- chalcopyrite AISe: DFT (r2SCAN) cell parameter a 6.148 angstrom, lattice parameter c 11.88 angstrom, density ρ 5.630 g/cc, mean nearest-neighbour (NN) spacing 2.621 angstrom, mean interatomic distance between silver and its 4 nearest neighbouring atoms 2.656 angstrom; vs expt.: a = 6.102, c = 11.69 Å (chalcopyrite, 298 K), density = 5.81 g/cm³ (chalcopyrite, X-ray)
- Cd₂MgZnO₄ (P-4m2), 1 + 1 superlattice: r2SCANh theoretical VBM–CBM gap 1.64 eV
- GaSe (gallium monoselenide), 2D form, two layers, turned 180°, Se over Se: DFT-LDA VBM depth below vacuum 5.80 eV
- Ta₂Ti₂Si₃Ge (Pmmm), 1 + 1 superlattice: PET-MAD-S 1.6 (machine-learned potential) heat of formation -0.35 eV per atom
- Pd₂GeSi (Pmn2₁): PET-OMAD-S (machine-learned potential) heat of formation -0.57 eV per atom
- Pt₄GeSi₃ (Pm): DFT (PBE) V/N 15.8 Å³ per atom
- CdCl₂ (cadmium dichloride), 2D form, two layers, parallel, Cl over Cl: DFT-LDA binding energy per unit area between the two layers 0.053 J/m^2
- KLaTi₂O₆ (Pmm2): DFT (PBEsol) cell parameter a 3.887 angstrom, cell parameter along the b axis 7.805 angstrom, lattice parameter c 3.887 angstrom, density ρ 5.207 g/cc, mean nearest-neighbour (NN) spacing 2.086 angstrom, mean interatomic distance between titanium and its 6 nearest neighbouring atoms 1.954 angstrom
- wurtzite mercury(II) selenide: PBE+D3 (remark: doubtful) theoretical VBM–CBM gap 0.00 eV; vs expt.: HgSe (F-43m): band gap = 0.0 eV (zero-gap material)
- Ta2Nb2C2TeS (Pmm2), 3 + 3 superlattice: PET-OMAD-S (machine-learned potential) heat of formation -0.35 eV per atom
- BiTeF (P6₃mc): DFT (PBEsol) hole conductivity effective mass (directional harmonic mean) 0.462 m_e
- In₂SeS, 2D form, two layers, parallel, Se over a hollow: HSE06@PBE theoretical VBM–CBM gap 1.80 eV
- Cd₂Mg₂SeTe₃ (Pmm2): DFT (PBE) V/N 33.5 Å³ per atom
- HfZrH₄ (R-3m): DFT (PBEsol) V/N 8.8 Å³ per atom
- Pt₂STe, 2D form, two layers, turned 180°, S over Te: PBE+D3(BJ) cell parameter a 3.784 angstrom, mean nearest-neighbour (NN) spacing 2.470 angstrom, z_max − z_min of the atomic positions 10.59 angstrom, spacing d between monolayer centers in the bilayer 6.710 angstrom
- NbMo3 (R-3m): DFT (PBEsol) electronic density of states near the Fermi level (within about 0.4 eV) 0.531 states/eV per atom
- SnS2, sheet, two layers, turned 180°, S over Sn: MACE-MPA-0+D3(BJ) (machine-learned potential) binding energy per unit area between the two layers 0.391 J/m^2
- PtSeTe, 2D form: PBE+D3(BJ) (remark: doubtful) VBM depth below vacuum 5.55 eV
- ZrSnS₄ (C2/m): DFT-LDA V/N 21.3 Å³ per atom
- PtRuNi2Si2Ge2 (Pm), 1 + 1 superlattice: revPBE (remark: doubtful: it includes the strain energy of another functional's geometry) heat of formation -0.40 eV per atom
- Hf₂N₂IBr, 2D form: AM05 (remark: doubtful: it includes the strain energy of another functional's geometry) heat of formation -1.77 eV per atom
- alpha-ThSi2-type lanthanum disilicide: DFT (r2SCAN) electronic density of states near the Fermi level (within about 0.4 eV) 0.427 states/eV per atom
- K₂SnGeSb₂ (P3m1), 1 + 1 superlattice: DFT-LDA θD from the mean sound velocity 200.2 K
- W₆ReMo (Pmmm), 2 + 2 superlattice: DFT (PBE) (remark: doubtful: differences from other cells or methods may come from unequal k-meshes, smearings or other settings) electronic density of states near the Fermi level (within about 0.4 eV) 0.635 states/eV per atom
- Sc₂InN₃ (Immm): PET-OMat-S (machine-learned potential) heat of formation -1.19 eV per atom
- YCuZnP2 (P3m1): DFT (PBE) V/N 17.9 Å³ per atom
- HfZrN (P-42₁m), 2 + 2 superlattice: SevenNet-l3i5 (machine-learned potential) V/N 16.0 Å³ per atom
- Hg₄TeSSe₂ (P3m1), 1 + 1 superlattice: Stillinger-Weber (force field) bulk modulus K 51 GPa
- Ta₂Zr₂Si₃Ge (Pm): DFT (PBEsol) density ρ 8.674 g/cc, mean nearest-neighbour (NN) spacing 2.627 angstrom, cell parameter a 4.754 angstrom, cell parameter along the b axis 3.673 angstrom, lattice parameter c 7.688 angstrom, lattice angle β of the conventional cell 90.12 deg
- GdLaO₃ (P3m1): DFT (PBEsol) highest spin magnetic moment among all atomic sites 6.779 μB
- Ni₄PtGeSi₂ (Pmm2), 1 + 1 superlattice: PET-OMat-S (machine-learned potential) V/N 12.4 Å³ per atom
- InGaS₂, 2D form, two layers, turned 180°, S over Ga: DFT-LDA theoretical VBM–CBM gap 1.18 eV